{"compound": "Al₂SiTe", "space_group": "I4̄2d", "system": "neutral point defect V_{Te}", "method": "r²SCAN with the RPA's correction", "Te vacancy formation energy with RPA correction [eV]": 4.09}